Simulation summary

compound	system	functional	remark	stable defect charge at E_F − E_V = 0, with E_V that of a-InGa3Zn2O8 [e]	defect charge state with the Fermi level at the conduction band edge of amorphous InGa3Zn2O8 [e]
N-on-O substitutional defect near the amorphous Al2O3/amorphous InGa3Zn2O8 heterointerface	2.5 Å into the a-InGa3Zn2O8 from interface 1	DFT-r2SCAN	one site in one model; shallow levels aren't counted; includes a wider rearrangement of the stack; a more oxidized form may be more stable	5	-1
interstitial F near the interface of amorphous HfO2 on amorphous InGa3Zn2O8	5.4 Å into the amorphous InGa3Zn2O8 from interface 1, bonded to 1 Ga at charge +1, bonded to 2 Zn at charge -1	HISS	one site in one model; shallow levels aren't counted; includes a wider rearrangement of the stack; the defect moves or rebonds away from this site	1	-1